{"formula": "amorphous InGaZnO4 of low density (5.53 g/cm³)", "case": "O atom (bonded to 1 In and 2 Ga; 2.83 Å from the defect) at interstitial H (charge -1; as H on metal; nearest metals In at 2.0 Å, In at 2.0 Å, Zn at 2.4 Å, Zn at 2.9 Å and In at 3.1 Å)", "xc": "LAK on r2SCAN geometries", "remark": "such values missed their lab check; a learned potential made the glass; usually not the lowest form at this charge", "¹⁷O quadrupolar coupling constant C_Q [MHz]": 5.30}